Q: What does r²SCAN+rVV10 on rev-vdW-DF2 geometries give for an ordered monolayer of the carboxylic acid C3H6O2 (R-COOH → RCOO* + ½ H2, R = ethyl) on pristine (111) facet of Cu (areal density 4.55 nm⁻², 1-molecule supercell) (remark: this kind of calculation missed its lab check; such changes were mostly too negative)?
A: The change in work function on coating is -1.12 eV.